Calculations on the (110) chalcopyrite AgGaTe₂ surface with RPBE (remark: on (110), C nearest to Ga, O to Ga and Te) yield a RPBE energy of CO₂ fragments coadsorbed on neighboring sites of 2.02 eV.